Mn2GaS4 (Fd-3m) by r2SCAN meta-GGA -> ΔHf -0.9 eV per atom
trigonal LiCdScBr6 (P-31c) by r2SCAN+rVV10 -> ΔHf -1.6 eV per atom